PBEsol gives a (100) film of WPd3 (about 9 Å thick ({0001} on the underlying hexagonal axes)) a N(E) within ~0.2 eV of EF of 0.834 states/eV per atom. r2SCAN+D3(BJ)-ATM predicts that Zr5CN4 (space group Immm, no. 71) has a N(E) within ~0.2 eV of EF of 0.309 states/eV per atom. PBEsol predicts that Sc2ZnAl3(10-10) (space group P6_3/mmc, no. 194) (thickness t = 9.2 Å) has a N(E) within ~0.2 eV of EF of 0.879 states/eV per atom. LDA gives Mg3Ga(11-20) (space group P-6m2, no. 187) (thickness t = 4.8 Å) a N(E) within ~0.2 eV of EF of 0.476 states/eV per atom. HSE06 gives ZrTi4Ir(010) (space group C2/m, no. 12) (thickness t = 4.5 Å) a N(E) within ~0.2 eV of EF of 0.733 states/eV per atom. PBEsol predicts that BaSn2Ge2(100) (space group I4/mmm, no. 139) (thickness t = 7.4 Å) (remark: doubtful) has a N(E) within ~0.2 eV of EF of 0.488 states/eV per atom. r2SCAN+rVV10 gives Sc2FeC2 (space group C2/m, no. 12) a N(E) within ~0.2 eV of EF of 0.466 states/eV per atom, a DOS spin polarization near EF of -26.73 % and a maximum local spin moment of 1.800 μ_B. r2SCAN+D3(BJ) predicts that the (100) surface of BaIn2Ga2 (space group I4/mmm) (9.5 Å film) has a N(E) within ~0.2 eV of EF of 0.536 states/eV per atom. PBEsol predicts that the (101) surface of La2Ta2O5Se2 (space group I4/mmm) (12.0 Å film) has a N(E) within ~0.2 eV of EF of 0.358 states/eV per atom. HSE06 gives Ni3Cu(010) (space group C2/m, no. 12) (thickness t = 6.2 Å) (remark: doubtful: the run may have ended in a false, metastable or unconverged electronic or spin state) a N(E) within ~0.2 eV of EF of 0.229 states/eV per atom, a DOS spin polarization near EF of -11.84 % and a maximum local spin moment of 1.079 μ_B. vdW-DF gives a sheet of Ta2NbMo2S10 (space group Cm, no. 8) (2 layers thick) a N(E) within ~0.2 eV of EF of 0.434 states/eV per atom. r²SCAN gives AlB2-type VB2(10-11) (space group P6/mmm, no. 191) (thickness t = 3.9 Å) a N(E) within ~0.2 eV of EF of 0.325 states/eV per atom. r²SCAN gives ZrAu2Al (space group Fm-3m, no. 225) (remark: doubtful) a N(E) within ~0.2 eV of EF of 0.316 states/eV per atom. HSE06 predicts that the (110) surface of Sc5Bi4Se (space group I4/mmm) (11.7 Å film) has a N(E) within ~0.2 eV of EF of 0.222 states/eV per atom. PBEsol gives Mg3HfPd4(110) (space group P4/mmm, no. 123) (thickness t = 9.2 Å) a N(E) within ~0.2 eV of EF of 0.501 states/eV per atom. PBEsol predicts that Fe4Co3Pd(110) (space group I4_1/amd, no. 141) (thickness t = 10.2 Å) has a N(E) within ~0.2 eV of EF of 0.818 states/eV per atom, a DOS spin polarization near EF of -64.35 % and a maximum local spin moment of 3.016 μ_B. r²SCAN predicts that Ta3WMo2(100) (space group Cmmm, no. 65) (thickness t = 11.5 Å) has a N(E) within ~0.2 eV of EF of 0.749 states/eV per atom. PBEsol predicts that a (110) film of BaSr2Zn (roughly 8 angstroms thick, using the ordered phase's crystallographic axes, outermost barium atoms replaced by lanthanum) has a N(E) within ~0.2 eV of EF of 1.268 states/eV per atom. MS1 predicts that Pt2B(010) (space group Fddd, no. 70) (thickness t = 8.6 Å) (remark: doubtful) has a N(E) within ~0.2 eV of EF of 0.355 states/eV per atom. HSE06 predicts that Ba2N2At(010) (space group C2/c, no. 15) (thickness t = 6.6 Å) has a N(E) within ~0.2 eV of EF of 0.228 states/eV per atom. vdW-DF-cx gives Ba3Sr3Ca(0001) (space group P6_3/m, no. 176) (thickness t = 6.9 Å) a N(E) within ~0.2 eV of EF of 1.277 states/eV per atom. PBEsol gives the (010) surface of Co3NiCu3 (space group Imm2) (3.5 Å film) a N(E) within ~0.2 eV of EF of 0.958 states/eV per atom, a DOS spin polarization near EF of -65.56 % and a maximum local spin moment of 1.847 μ_B. HSE06 predicts that the (10-10) surface of Zr3Ir2AuAl3 (space group P-62m) (18.9 Å film) has a N(E) within ~0.2 eV of EF of 0.320 states/eV per atom. r²SCAN gives Ta4Ga2N(010) (space group Pbam, no. 55) (thickness t = 14.7 Å) a N(E) within ~0.2 eV of EF of 0.469 states/eV per atom.